Calculated properties

| crystal | system | method | remark | energy relative to 0.875 perovskite BaTiO3 + 0.125 perovskite NaNbO3 [meV per formula unit] |
|---|---|---|---|---|
| BaTiO3 in the perovskite structure with 1 Na and 1 Nb substituting for Ba and Ti, respectively, per 8 f.u. | single quasirandom configuration, fully relaxed at zero pressure | DFT (LDA) | not checked against measurements | 37.8 |